Ge2 Pt5 Ru1 Si1 (space group Pm, monoclinic) (+1% (100) biaxial strain) was studied in RPBE, where its electronic DOS in a window of about ±0.2 eV centered on the Fermi energy equals 0.523 states/eV per atom.
Co1 Fe4 (space group Fmmm, orthorhombic) was studied in GGA-PBEsol (remark: doubtful), where its electronic DOS in a window of about ±0.2 eV centered on the Fermi energy equals 1.002 states/eV per atom.
Within rSCAN, Ba1 Bi1 Na1 Nb1 O6 (space group F-43m, cubic) (16 GPa) is found to have an electronic DOS in a window of about ±0.2 eV centered on the Fermi energy of 0.151 states/eV per atom.
Within GGA-PBEsol, molybdenum phosphide (space group Fm-3m, cubic) is found to have an electronic DOS in a window of about ±0.2 eV centered on the Fermi energy of 1.184 states/eV per atom, an average vF of 3.927 10⁵ m/s and an energy relative to the WC-type phase of 703.3 meV per atom.
Within LAK, As1 In1 Pd5 (space group P4/mmm, tetragonal) (+3% (001) biaxial strain) is found to have an electronic DOS in a window of about ±0.2 eV centered on the Fermi energy of 0.205 states/eV per atom.
Within GGA-PBE, Mo1 Re2 Ta1 (space group P2/m, monoclinic) is found to have an electronic DOS in a window of about ±0.2 eV centered on the Fermi energy of 0.793 states/eV per atom and an average vF of 5.302 10⁵ m/s.
copper gallium oxide (space group P4mm, tetragonal) was studied in DFT-LDA, where its electronic DOS in a window of about ±0.2 eV centered on the Fermi energy equals 0.349 states/eV per atom.
Within GGA-PBEsol, Cu1 Si1 Zn1 (space group P-62m, hexagonal) (lattice fixed to that of ScCuSi) is found to have an electronic DOS in a window of about ±0.2 eV centered on the Fermi energy of 0.414 states/eV per atom.
B4 Sn1 Zn1 (space group Pmmm, orthorhombic) (16 GPa) was studied in GGA-PBEsol, where its electronic DOS in a window of about ±0.2 eV centered on the Fermi energy equals 0.158 states/eV per atom.
FeCo2S4 (space group C2/m) was studied in GGA-PBE, where its electronic DOS in a window of about ±0.2 eV centered on the Fermi energy equals 0.423 states/eV per atom and its maximum atom-resolved spin moment equals 1.656 Bohr magnetons.
Within WC, Co7 W1 (space group P4/mmm, tetragonal) is found to have an electronic DOS in a window of about ±0.2 eV centered on the Fermi energy of 0.962 states/eV per atom, a spin polarization near EF of -53.55 % and a maximum atom-resolved spin moment of 1.851 Bohr magnetons.
Within GGA-PBE, NbW7 (space group P2/m) is found to have an electronic DOS in a window of about ±0.2 eV centered on the Fermi energy of 0.417 states/eV per atom.